First-principles data

At the DFT (PBEsol) level, cubic Mg4GeSiO8 [F-43m] shows a harmonic average of the effective mass of holes over crystal directions of 2.121 m_e, a GH of 107.6 GPa, an aggregate Young's modulus Y (VRH) of 267.5 GPa, a c11 of 297.0 GPa and a c12 of 112.0 GPa. According to PW91, trigonal ordered ZnS0.5Se0.5 [P3m1] (+2% biaxial strain in the (0001) plane, other dimensions held) has a harmonic average of the effective mass of holes over crystal directions of 0.335 m_e.